First-principles data

CH4 precursor or reactant on a fluorinated α-Al2O3(0001) surface with 15.3 bridging fluorine atoms per nm², not dissociated, surface concentration 0.73E14 cm-2 by RPBE-D3//r2SCAN+rVV10 (remark: not checked against measurements) -> electronic adsorption energy ΔE_ads, exothermic negative -0.13 eV
baddeleyite-type HfO2, Sc–H defect pair (Sc_{Hf}–H_{i}), spin state with total moment 1 μB for defect charge -1 and 0 μB for defect charge -2 by r2SCAN (remark: one charge is never the lowest (negative U); the pair isn't bound at some charges; such values missed their lab check) -> Franck–Condon shift dFC in charge state -1, from the geometry of charge state -2 1.57 eV
rutile GeO2, Li in an interstitial position (Li_{i}) by r2SCAN with HSE06 band edges + a hydrogenic model with r2SCAN's band mass (remark: a lower state may be missing; the host's gap may be too narrow) -> (+/0) defect level above the top of the valence band 3.73 eV, donor ionization energy (+/0) 0.02 eV
monoclinic (P21/c) Hf0.5Zr0.5O2 with Al on 6.25% and Ge on 3.12% of cation sites and compensating vacancies on 1.56% of O sites, zero pressure, one Zr15Hf14Al2GeO63 SQS by LDA -> mean static relative permittivity at constant strain 18.2, lowest eigenvalue of the clamped static dielectric tensor 15.8, intermediate principal static dielectric constant at constant strain 18.5, maximum principal value of the clamped static dielectric tensor (constant strain) 20.2
Cu2PTi in I41/amd, no. 141, after r2SCAN structural relaxation by PBEsol -> G/A (ballistic) across (001) 0.354 ×10¹⁵ S/m², G/A (ballistic) across (100) 0.455 ×10¹⁵ S/m², G/A (ballistic) across (110) 0.487 ×10¹⁵ S/m², G/A (ballistic) across (101) 0.454 ×10¹⁵ S/m², G/A (ballistic) across (111) 0.486 ×10¹⁵ S/m²
the reaction Al(N(CH3)2)(CH3)* → Al(CH3)* + N(CH3)2* on Mo(321) by harmonic transition-state theory on optB88-vdW//rev-vdW-DF2 (remark: the same calculation in rev-vdW-DF2 missed its lab check on barriers) -> log10 of the forward rate constant in s⁻¹ at 200 °C 11.8, log10 of the forward rate constant in s⁻¹ at 300 °C 12.0, log10 of the forward rate constant in s⁻¹ at 400 °C 12.2, base-10 logarithm of the per-site reverse rate constant in s⁻¹ at 300 °C and unit coverages 6.7
first intermediate in the aqueous cleavage of the Si-O bond of SiH(OH)2-OSiH3 (a cluster model of hydrogen silsesquioxane) by water (helped by H3PO4), 3 further explicit waters, etchant at 1 mol/L, associative path; at this point: adduct by B3LYP-D4/C-PCM -> Si–O(leaving group) distance 1.716 Å
OH adsorbed on the Rh(111) surface precovered with 6.0 × 10^14 Cl atoms/cm², simulation cell of 1.01 nm² in the surface plane by r2SCAN+rVV10//rev-vdW-DF2 (remark: the same calculation in rev-vdW-DF2 missed its lab check on clean surfaces; the slab's lower magnetic state isn't used) -> E_f (vs. H2O(g), H2(g)) 0.26 eV, adsorption energy difference from the bare surface (positive if weaker) 0.44 eV
clean (111)-oriented platinum surface, one impact of a neutral 14.3 eV Xe atom, incidence angle 45° from the surface normal, impact parameters 0.89 and 1.11 Å to two top-layer Pt atoms, slab at 0 K, depth measured from the topmost host atom, positive inward by r2SCAN molecular dynamics (remark: one trajectory, not a mean) -> depth of the incident particle at 87.8 fs -1.78 Å, depth of the incident particle at 95.7 fs -1.80 Å, depth of the incident particle at 140.4 fs -2.53 Å, depth of the incident particle at 182.4 fs -3.35 Å, depth of the incident particle at 203.4 fs -3.76 Å, depth of the incident particle at 245.5 fs -4.57 Å
gas-phase dissociation InMe3(NCMe) → InMe2(NCMe) + CH3, NCMe: acetonitrile by PBE0-D3(BJ)//ωB97X-D3(BJ) (remark: not checked against measurements) -> bond dissociation energy at 0 K 2.70 eV
bare amorphous InGaZnO4, C atom (bonded to H, O and 2 C) of intact adsorbed AlMe2(OiPr), coverage 0.86 per nm² by r2SCAN+rVV10 (remark: one small patch, and a learned potential made the glass) -> C–H bond length 1.10 Å, C–O bond length 1.46 Å, minimum bond distance r_min(C–C) 1.51 Å, C-C bond length (max) 1.52 Å, height above the topmost non-hydrogen atom of the adsorbate-free surface 1.3 Å
amorphous In-Ga-Zn oxide (In:Ga:Zn = 2:1:2), Zn atom (bonded to 4 O; 2.68 Å from the defect) at interstitial H (charge -1; as a hydroxyl; nearest metals Ga at 2.5 Å, Ga at 2.6 Å, Zn at 2.7 Å, Zn at 2.7 Å and Zn at 3.0 Å) by r2SCAN (remark: such values missed their lab check; a learned potential made the glass; it may ionize in a larger cell; metals trap two of the electrons, and in HSE06 such forms are almost never as stable as charge +1; includes a lasting rearrangement of the glass) -> C_Q (e²qQ/h) of ⁶⁷Zn 14.1 MHz, ηQ 0.73